Calculated properties

Task: estimate the r2SCAN result for Sr2RuAuN (P4/mmm).
Answer: average atomic basin volume of strontium from Bader analysis 18.4 Å^3, average atomic basin volume of ruthenium from Bader analysis 25.4 Å^3, average atomic basin volume of gold from Bader analysis 34.6 Å^3 and average atomic basin volume of nitrogen from Bader analysis 13.3 Å^3

Q: What does r2SCAN+rVV10 give for GaGeSb (P-3m1)?
A: The gallium 4s occupation number per atom is 1.1, the mean energy of the filled gallium 4s states measured from the Fermi level is -6.90 eV, the gallium 4p occupation number per atom is 2.1, the mean energy of the filled gallium 4p states measured from the Fermi level is -3.54 eV, the germanium 4s occupation number per atom is 1.4 and the mean energy of the filled germanium 4s states measured from the Fermi level is -9.28 eV.

Q: What does r2SCAN give for Sr2Pd3Sn5 (Ibam)?
A: The Sr-site V_zz is 1.67 ×10²¹ V/m², the EFG asymmetry parameter η at the Sr site is 0.83, the Sr quadrupolar coupling constant C_Q (absolute value) is 12.3 MHz and the highest NQR transition frequency for Sr is 1.93 MHz.

Q: What does r2SCAN+rVV10 give for ZnCs2GeCl6 (Fm-3m, cubic)?
A: The calculated E_gap is 2.1 eV.

Q: What does r2SCAN give for ZnAuPdSc (F-43m, cubic)?
A: The zinc 3d occupation number per atom is 10 and the mean energy of the filled zinc 3d states measured from the Fermi level is -7.44 eV.

Task: estimate the r2SCAN+rVV10 result for Ge3AsTe6 (P21/m, monoclinic) (remark: metallic, and in good metals electrons carry most of the heat).
Answer: Pugh's ratio B/G 2.00, v_l 2.79 km s⁻¹, transverse speed of sound 1.53 km s⁻¹, Debye-averaged speed of sound 1.71 km s⁻¹, Θ_D 166 K and κ_min 0.35 W/(m·K)

Task: estimate the r2SCAN result for AgZr2N (Cmcm, orthorhombic).
Answer: volume per atom 16 Å3/atom

Task: estimate the r2SCAN+rVV10 result for Ag2MoO2F4 (C2/m).
Answer: O-site V_zz 3.53 ×10²¹ V/m², EFG asymmetry parameter η at the O site 0.78, O quadrupolar coupling constant C_Q (absolute value) 2.19 MHz, highest NQR transition frequency for O 0.599 MHz, F-site V_zz -7.33 ×10²¹ V/m² and EFG asymmetry parameter η at the F site 0.78